Relaxed structures from a DFT study of Mg on Si's site next to P on C's site in SiC (P63mc)

They can include metastable forms and reference structures, such as a clean host or a free molecule. Learned potentials proposed many of the starting structures, and made any amorphous part.

A periodic cell (C199MgPSi199, charge -1), relaxed in r2SCAN:
400
Lattice="15.3893 0 0 -7.6947 13.3275 0 0 0 20.1545" pbc="T T T"
Si -0.001 0.001 -0.001
Si 3.076 0 -0.001
Si 6.155 0.001 0.002
Si 9.233 0.001 0.002
Si 12.312 0 -0.001
Si -1.538 2.667 0.001
Si 1.537 2.667 0.001
Si 4.616 2.666 0.002
Si 7.694 2.666 0.002
Si 10.772 2.666 0.002
Si -3.077 5.332 0.003
Si -0.001 5.332 0.002
Si 3.076 5.332 0.003
Si 6.155 5.331 0.002
Si 9.233 5.331 0.002
Si -4.616 7.998 0.001
Si -1.539 7.997 0.002
Si 1.538 7.997 0.002
Si 4.615 7.998 0.001
Si 7.694 7.998 -0.001
Si -6.156 10.662 -0.001
Si -3.078 10.661 0.001
Si -0.001 10.66 0.003
Si 3.077 10.661 0.001
Si 6.155 10.662 -0.001
C -0.001 0 1.886
C 3.075 -0.001 1.883
C 6.155 0.001 1.888
C 9.233 0.001 1.888
C 12.313 -0.001 1.883
C -1.538 2.666 1.886
C 1.537 2.666 1.886
C 4.616 2.666 1.888
C 7.694 2.666 1.887
C 10.772 2.666 1.888
C -3.077 5.332 1.889
C -0.001 5.332 1.889
C 3.076 5.332 1.889
C 6.156 5.331 1.888
C 9.233 5.331 1.888
C -4.616 7.998 1.886
C -1.539 7.997 1.889
C 1.538 7.997 1.889
C 4.615 7.998 1.886
C 7.694 7.999 1.883
C -6.156 10.663 1.886
C -3.079 10.661 1.886
C -0.001 10.661 1.889
C 3.078 10.661 1.886
C 6.155 10.663 1.886
Si -0.001 1.777 2.519
Si 3.075 1.776 2.515
Si 6.158 1.779 2.523
Si 9.231 1.779 2.523
Si 12.313 1.776 2.515
Si -1.539 4.443 2.521
Si 1.538 4.443 2.521
Si 4.615 4.444 2.519
Si 7.694 4.44 2.523
Si 10.773 4.444 2.519
Si -3.078 7.109 2.521
Si -0.001 7.108 2.522
Si 3.077 7.109 2.521
Si 6.155 7.111 2.515
Si 9.233 7.111 2.515
Si -4.618 9.774 2.519
Si -1.54 9.774 2.521
Si 1.539 9.774 2.521
Si 4.617 9.774 2.519
Si 7.694 9.775 2.518
Si -6.157 12.439 2.518
Si -3.081 12.438 2.515
Si -0.001 12.438 2.519
Si 3.08 12.438 2.515
Si 6.156 12.439 2.518
C -0.001 1.776 4.411
C 3.071 1.774 4.403
C 6.157 1.779 4.416
C 9.231 1.779 4.416
C 12.317 1.774 4.403
C -1.539 4.443 4.414
C 1.538 4.443 4.414
C 4.615 4.444 4.408
C 7.694 4.441 4.416
C 10.773 4.444 4.408
C -3.079 7.109 4.414
C -0.001 7.108 4.415
C 3.078 7.109 4.414
C 6.156 7.115 4.403
C 9.233 7.115 4.403
C -4.619 9.775 4.411
C -1.54 9.774 4.414
C 1.539 9.774 4.414
C 4.618 9.775 4.411
C 7.694 9.776 4.411
C -6.158 12.438 4.411
C -3.085 12.436 4.403
C -0.001 12.438 4.409
C 3.084 12.436 4.403
C 6.157 12.438 4.411
Si -0.001 0 5.037
Si 3.075 -0.001 5.035
Si 12.313 -0.001 5.035
Si -1.539 2.664 5.037
Si 1.538 2.664 5.037
Si 4.609 2.661 5.028
Si 10.779 2.661 5.028
Si -0.001 5.331 5.04
Si 3.079 5.33 5.041
Si 6.156 5.34 5.028
Si 9.233 5.34 5.028
Si 12.309 5.33 5.041
Si -4.619 7.999 5.037
Si -1.54 7.997 5.04
Si 1.539 7.997 5.04
Si 4.618 7.999 5.037
Si 7.694 7.999 5.035
Si -6.157 10.663 5.037
Si -3.081 10.663 5.037
Si -0.001 10.665 5.041
Si 3.08 10.663 5.037
Si 6.156 10.663 5.037
Si -1.547 13.324 5.028
Si 1.546 13.324 5.028
Si 7.694 2.666 5.071
C -0.001 -0.001 6.925
C -1.535 2.664 6.922
C 1.534 2.664 6.922
C 4.594 2.657 6.896
C 10.795 2.657 6.896
C -3.079 5.331 6.928
C -0.001 5.331 6.927
C 3.078 5.331 6.928
C 6.152 5.356 6.896
C 9.236 5.356 6.896
C -4.617 8.002 6.922
C -1.54 7.997 6.927
C 1.539 7.997 6.927
C 4.616 8.002 6.922
C 7.694 8.002 6.922
C -6.157 10.663 6.925
C -3.083 10.659 6.922
C -0.001 10.663 6.928
C 3.082 10.659 6.922
C 6.156 10.663 6.925
C -4.622 13.326 6.922
C -1.559 13.313 6.896
C 1.558 13.313 6.896
C 4.621 13.326 6.922
C 7.694 2.666 6.974
Si 7.694 0.815 7.543
Si 4.617 0.889 7.549
Si 10.771 0.889 7.549
Si 6.091 3.591 7.543
Si 9.297 3.591 7.543
Si 7.694 6.219 7.549
Si 1.538 0.888 7.556
Si 13.851 0.888 7.556
Si -0.001 3.552 7.556
Si 3.071 3.55 7.561
Si 12.318 3.55 7.561
Si -1.54 6.219 7.559
Si 1.539 6.219 7.559
Si 4.616 6.228 7.561
Si 10.772 6.228 7.561
Si -3.08 8.887 7.556
Si -0.001 8.886 7.559
Si 3.079 8.887 7.556
Si 6.155 8.886 7.556
Si 9.233 8.886 7.556
Si -1.546 11.547 7.561
Si 1.545 11.547 7.561
Si -4.618 11.551 7.556
Si 4.617 11.551 7.556
Si 7.694 11.551 7.556
C 7.694 0.631 9.353
C 4.615 0.888 9.446
C 10.773 0.888 9.446
C 5.931 3.684 9.352
C 9.457 3.684 9.353
C 7.694 6.221 9.446
C 1.535 0.886 9.453
C 13.854 0.886 9.453
Mg 7.694 2.666 9.543
C -0.001 3.555 9.45
C 3.03 3.55 9.455
C 12.359 3.55 9.455
C -1.536 6.222 9.453
C 1.535 6.222 9.453
C 4.596 6.263 9.455
C 10.792 6.263 9.455
C -3.078 8.885 9.45
C -0.001 8.881 9.453
C 3.077 8.885 9.45
C 6.155 8.89 9.453
C 9.233 8.89 9.453
C -4.621 11.549 9.453
C -1.567 11.512 9.455
C 1.566 11.512 9.455
C 4.62 11.549 9.453
C 7.694 11.551 9.453
Si 4.596 2.687 10.05
Si 10.792 2.687 10.05
Si 6.127 5.338 10.05
Si 9.261 5.338 10.05
Si -1.531 13.3 10.05
Si 1.53 13.3 10.05
Si 3.081 0.003 10.07
Si 12.307 0.003 10.07
Si -1.523 2.666 10.074
Si 1.522 2.666 10.074
Si -3.077 5.332 10.068
Si -0.001 5.331 10.072
Si 3.076 5.332 10.068
Si -4.609 8.011 10.074
Si -1.54 7.997 10.072
Si 1.539 7.997 10.072
Si 4.608 8.011 10.074
Si 7.694 7.993 10.07
Si -3.086 10.648 10.074
Si 3.085 10.648 10.074
Si -6.158 10.663 10.074
Si -0.001 10.661 10.068
Si 6.157 10.663 10.074
Si -7.695 13.326 10.074
P 7.694 2.666 11.866
C -0.001 -0.001 11.967
C -1.521 2.666 11.967
C 1.52 2.666 11.967
C 4.561 2.667 11.966
C 10.828 2.667 11.966
C -3.076 5.333 11.966
C -0.001 5.333 11.965
C 3.075 5.333 11.966
C 6.127 5.379 11.966
C 9.262 5.379 11.966
C -4.608 8.013 11.967
C -1.538 7.996 11.965
C 1.537 7.996 11.965
C 4.607 8.013 11.967
C 7.694 8.004 11.967
C -3.088 10.646 11.967
C 3.087 10.646 11.967
C -6.157 10.663 11.967
C -0.001 10.659 11.966
C 6.156 10.663 11.967
C -4.624 13.324 11.967
C -1.567 13.279 11.966
C 1.566 13.279 11.966
C 4.623 13.324 11.967
Si -0.001 1.776 12.599
Si 3.043 1.779 12.594
Si 12.345 1.779 12.594
Si -1.537 4.443 12.593
Si 1.536 4.443 12.593
Si 4.612 4.445 12.6
Si 10.776 4.445 12.6
Si -3.077 7.11 12.593
Si -0.001 7.108 12.592
Si 3.076 7.11 12.593
Si 6.137 7.137 12.594
Si 9.251 7.137 12.594
Si -4.619 9.775 12.599
Si -1.54 9.772 12.593
Si 1.539 9.772 12.593
Si 4.617 9.775 12.599
Si 7.694 9.777 12.594
Si -6.159 12.438 12.594
Si -3.094 12.409 12.594
Si -0.001 12.435 12.6
Si 3.093 12.409 12.594
Si 6.158 12.438 12.594
Si 5.984 1.679 12.658
Si 9.404 1.679 12.658
Si 7.694 4.64 12.658
C -0.001 1.776 14.497
C 3.068 1.776 14.496
C 6.123 1.759 14.532
C 9.265 1.759 14.532
C 12.32 1.776 14.496
C -1.539 4.443 14.493
C 1.538 4.443 14.493
C 4.617 4.442 14.502
C 10.771 4.442 14.502
C 7.694 4.48 14.532
C -3.078 7.109 14.493
C -0.001 7.108 14.491
C 3.077 7.109 14.493
C 6.152 7.117 14.496
C 9.237 7.117 14.496
C -4.619 9.775 14.497
C -1.54 9.773 14.493
C 1.539 9.773 14.493
C 4.618 9.775 14.497
C 7.694 9.776 14.493
C -6.158 12.438 14.493
C -3.084 12.432 14.496
C -0.001 12.441 14.502
C 3.083 12.432 14.496
C 6.157 12.438 14.493
Si -0.001 0 15.116
Si -1.536 2.666 15.118
Si 1.535 2.666 15.118
Si 4.599 2.667 15.135
Si 7.694 2.666 15.092
Si 10.789 2.667 15.135
Si -3.077 5.332 15.116
Si -0.001 5.332 15.114
Si 3.076 5.332 15.116
Si 6.146 5.346 15.135
Si 9.242 5.346 15.135
Si -4.615 8 15.118
Si -1.539 7.997 15.114
Si 1.538 7.997 15.114
Si 4.614 8 15.118
Si 7.694 8.001 15.116
Si -6.157 10.663 15.116
Si -3.08 10.659 15.118
Si -0.001 10.661 15.116
Si 3.079 10.659 15.118
Si 6.156 10.663 15.116
Si -4.621 13.326 15.116
Si -1.547 13.313 15.135
Si 1.546 13.313 15.135
Si 4.62 13.326 15.116
C -0.001 0 17.006
C 3.077 0 17.007
C 12.312 0 17.007
C -1.538 2.667 17.008
C 1.537 2.667 17.008
C 4.61 2.668 17.018
C 7.694 2.666 16.994
C 10.778 2.668 17.018
C -3.077 5.332 17.008
C -0.001 5.332 17.005
C 3.075 5.333 17.008
C 6.15 5.336 17.018
C 9.238 5.336 17.018
C -4.616 7.997 17.008
C -1.539 7.997 17.005
C 1.538 7.997 17.005
C 4.614 7.997 17.008
C 7.694 7.998 17.007
C -6.157 10.663 17.006
C -3.078 10.661 17.008
C -0.001 10.66 17.008
C 3.077 10.661 17.008
C 6.155 10.663 17.006
C -1.541 13.321 17.018
C 1.54 13.321 17.018
Si 1.538 0.889 17.636
Si 4.614 0.888 17.641
Si 7.694 0.889 17.636
Si 10.774 0.888 17.641
Si 13.851 0.889 17.636
Si -0.001 3.556 17.637
Si 3.074 3.557 17.643
Si 6.155 3.554 17.636
Si 9.233 3.554 17.636
Si 12.315 3.557 17.643
Si -1.538 6.221 17.636
Si 1.537 6.221 17.636
Si 4.612 6.222 17.643
Si 7.694 6.222 17.641
Si 10.776 6.222 17.643
Si -3.077 8.885 17.637
Si -0.001 8.884 17.636
Si 3.076 8.885 17.637
Si 6.154 8.886 17.636
Si 9.234 8.886 17.636
Si -1.539 11.546 17.643
Si 1.538 11.546 17.643
Si -4.617 11.55 17.636
Si 4.616 11.55 17.636
Si 7.694 11.551 17.636
C 1.538 0.89 19.53
C 4.615 0.888 19.533
C 7.694 0.89 19.531
C 10.773 0.888 19.533
C 13.85 0.89 19.53
C -0.001 3.556 19.531
C 3.076 3.556 19.535
C 6.156 3.554 19.531
C 9.232 3.554 19.531
C 12.312 3.556 19.535
C -1.539 6.22 19.532
C 1.538 6.22 19.532
C 4.614 6.22 19.535
C 7.694 6.221 19.533
C 10.774 6.22 19.535
C -3.077 8.885 19.531
C -0.001 8.884 19.532
C 3.076 8.885 19.531
C 6.154 8.886 19.53
C 9.234 8.886 19.53
C -1.539 11.549 19.535
C 1.538 11.549 19.535
C -4.617 11.55 19.53
C 4.616 11.55 19.53
C 7.694 11.551 19.53
